Task: estimate the MEAM (force field) result for a fcc rhodium metal(311) slab (d$_{slab}$ = 9.1 Å).
Answer: surface formation energy 2.9 J m⁻²